First-principles data

Calculations on a Si atom (bonded to 3 O at 1.69 to 1.78 Å; 1.5 Å from the defect's centre; 2.1 Å into the amorphous SiO2 from the interface) at an O vacancy (charge -1; spin moment 1 μB; 3.1 Å into the amorphous SiO2 from the interface) in a stack of amorphous HfO2 on amorphous SiO2 with PBEsol ΔSCF on HSE06 geometries (remark: atoms' shifts narrowly missed their lab check; one small model of the interface; the frozen core made Si's shifts 12% too large in test molecules) yield a total minus initial-state Si 2p BE shift, both measured from the mean line inside the amorphous SiO$_2$ with the defect absent of -0.95 eV.